Calculated properties

Formula, Space group, Case, Method, Remark, Result
rhombohedral ordered In0.5AlGa0.5O3, "R3, #146", -, PBEsol+D3(BJ), doubtful, hole mass (harmonic mean over directions) 2.086 m_e
ScCl3, R-3, "sheet, 2 layers", PBE+D3(BJ), doubtful, hole mass (harmonic mean over directions) 1.114 m_e
MgZnCd8Se10, Pm, -, PBEsol, -, hole mass (harmonic mean over directions) 0.168 m_e
monoclinic ordered In0.5Ga0.5P0.5Sb0.25As0.25, "Pm, #6", -, r²SCAN, -, hole mass (harmonic mean over directions) 0.124 m_e; highest zone-centre vibration of the computed cell 354.4 cm⁻¹; energy of mixing from InGaPSb and InGaPAs in the Pmc21 structure 12.89 meV/atom
In2GaAl2N5, Cm, -, PBEsol, -, hole mass (harmonic mean over directions) 0.927 m_e; energy of mixing from Ga3Al2N5 and In3Al2N5 in the Cm structure 9.543 meV/atom
orthorhombic NaGaF4, "Cmcm, #63", -, r²SCAN, doubtful, hole mass (harmonic mean over directions) 3.011 m_e
orthorhombic Na2LiN3O6, "Imm2, #44", -, r²SCAN, doubtful, hole mass (harmonic mean over directions) 4.363 m_e
monoclinic TiPt2S2Se4, "Cm, #8", "atomically thin sheet, 1 ML", r2SCAN+D3(BJ), -, hole mass (harmonic mean over directions) 0.337 m_e
SnGe2N4, I-42d, -, optB88-vdW, doubtful, hole mass (harmonic mean over directions) 1.698 m_e
triclinic MoTe4Br, "P-1, #2", "atomically thin sheet, 1 ML", LDA, doubtful, hole mass (harmonic mean over directions) 0.404 m_e
monoclinic Al3Ga3As4P2, "Cm, #8", -, WC, -, hole mass (harmonic mean over directions) 0.206 m_e; energy of mixing from AlGaAs2 and AlGaP2 in the Cm structure 11.45 meV/atom
WMoSSe3, Cm, "sheet, 2 layers", PBE+D3(BJ), -, hole mass (harmonic mean over directions) 1.298 m_e
tetragonal ordered Ba0.75Ca0.25ZrO3, "P-42m, #111", -, LDA, -, hole mass (harmonic mean over directions) 4.149 m_e
rhombohedral ordered CdHf0.5Zr0.5O3, "R3, #146", -, PBE, -, hole mass (harmonic mean over directions) 1.550 m_e; shear modulus (Hill average) 39.53 GPa; Young's modulus (Hill average) 108.1 GPa; highest zone-centre vibration of the computed cell 668.8 cm⁻¹; energy of mixing from CdZrO3 and CdHfO3 in the R32 structure -0.133 meV/atom; Poisson's ratio (Hill average) 0.367
beta-zirconium nitride chloride, -, "atomically thin sheet, 2 monolayers", PBE+D3(BJ), -, hole mass (harmonic mean over directions) 1.423 m_e
SrCaTiSnO6, Pmmm, -, PBEsol, -, hole mass (harmonic mean over directions) 1.101 m_e; highest zone-centre vibration of the computed cell 819.7 cm⁻¹
tetragonal cadmium chloride (CdCl2), "P-4m2, #115", "atomically thin sheet, 5 monolayers", PBE+D3(BJ), -, hole mass (harmonic mean over directions) 1.155 m_e
orthorhombic ordered SnS0.5Se0.5, "Amm2, #38", "atomically thin sheet, 2 monolayers", rev-vdW-DF2, doubtful, hole mass (harmonic mean over directions) 0.140 m_e
monoclinic ordered Cd0.25Mg0.25Zn0.5S0.5Se0.5, "P2, #3", -, PBE, -, hole mass (harmonic mean over directions) 0.372 m_e
rhombohedral ordered Sn0.25Si0.75C, "R3m, #160", -, PBE, -, hole mass (harmonic mean over directions) 0.556 m_e; shear modulus (Hill average) 142.7 GPa; Young's modulus (Hill average) 339.3 GPa; elastic constant C11 393.6 GPa; elastic constant C12 83.45 GPa
monoclinic ordered InP0.25As0.75, "Pm, #6", -, r²SCAN, -, hole mass (harmonic mean over directions) 0.076 m_e; shear modulus (Hill average) 29.76 GPa; Young's modulus (Hill average) 76.62 GPa; Poisson's ratio (Hill average) 0.288; Vickers hardness (empirical estimate) 4.493 GPa; longitudinal speed of sound in a polycrystal 4.321 km/s
monoclinic Cu3AlIn2O6, "C2/m, #12", -, r²SCAN, doubtful, hole mass (harmonic mean over directions) 4.721 m_e
In3GaSe4, Pm, "sheet, 1 layer", PBE+D3(BJ), doubtful, hole mass (harmonic mean over directions) 7.051 m_e
rhombohedral SrZrO2, "R3m, #160", -, PBEsol, doubtful: the gap is so narrow that the bands may be inverted, hole mass (harmonic mean over directions) 1.325 m_e
monoclinic KAgSiO3, "C2/c, #15", -, PBE, -, hole mass (harmonic mean over directions) 1.159 m_e
monoclinic ordered CdSe0.25S0.5Te0.25, "Pm, #6", -, WC, doubtful, hole mass (harmonic mean over directions) 0.514 m_e
monoclinic ordered In0.5Ga0.5BN2, "Pm, #6", -, PBE, doubtful, hole mass (harmonic mean over directions) 0.693 m_e
orthorhombic HfSiTe4, "Cmc2_1, #36", -, rev-vdW-DF2, -, hole mass (harmonic mean over directions) 0.497 m_e
tetragonal ordered MgSn0.5Si0.5N2, "I-4, #82", -, PBE+D3, -, hole mass (harmonic mean over directions) 1.058 m_e
InGaAl4N6, R3, -, LDA, -, hole mass (harmonic mean over directions) 1.065 m_e
monoclinic AgCdAsS3, "Cc, #9", -, PBEsol, -, hole mass (harmonic mean over directions) 0.879 m_e
trigonal MgZn2Cd3O6, "P3m1, #156", -, PBE, doubtful: the gap is so narrow that the bands may be inverted, hole mass (harmonic mean over directions) 0.262 m_e